Computed values

crystal; symmetry; functional; remark; theoretical bandgap energy [eV]; measured
Zr3Ni2Si4; C2/m; hybrid DFT (HSE06); -; 0.00; -
CoMgCuF6; C2/c; hybrid DFT (HSE06); -; 3.25; -
CuLiP2O6; C2/c; hybrid DFT (HSE06); -; 4.08; -
K2NaPuCl6; P21/c; hybrid DFT (HSE06); -; 3.76; -
PuY2Na3S6; C2/m; hybrid DFT (HSE06); -; 2.45; -
C8H20NiO4P2S4; P21/c; hybrid DFT (HSE06); -; 3.53; -
ZrSm3Rb3Se8; R-3m; r2SCAN+rVV10; 4f levels left out; 1.71; -
W2Gd2O7; I41/a; hybrid DFT (HSE06); -; 0.68; -
MoLaCa2O6; P-1; r2SCAN+U; -; 1.36; -
KEuVSe4; P21/m; r2SCAN+rVV10; -; 0.09; -
GaBiO3; P21/c; hybrid DFT (HSE06); -; 4.30; -
InSrTlCl6; P-31c; r2SCAN+rVV10; -; 3.62; -
Ra2Cu2Cm2Ti2O11; P4/mmm; r2SCAN+U; -; 0.39; -
MgSb2Se4; Cmc21; hybrid DFT (HSE06); -; 1.64; -
scandium monoselenide (ScSe); P-6m2; DFT (r2SCAN); -; 0.00; -
NdSmO2Cl2; P4mm; DFT (r2SCAN); 4f levels left out; 5.25; -
Li6Pt2O7; P-1; hybrid DFT (HSE06); -; 2.96; -
RhSe; R3m; DFT (r2SCAN); -; 0.00; -
CoNiMg6O8; P4/mmm; r2SCAN+U; -; 3.36; -
gallium(II) telluride (GaTe); C2/m; hybrid DFT (HSE06); -; 0.50; GaTe (monoclinic, C2/m): band gap 1.7 eV
K3AgCo2F9; C2/m; hybrid DFT (HSE06); -; 0.93; -
RuLaSr2O6; P21/c; hybrid DFT (HSE06); -; 2.57; -
OsKOCl4; C2/m; hybrid DFT (HSE06); -; 1.53; -
C8H16N4O5; P21; hybrid DFT (HSE06); -; 5.68; -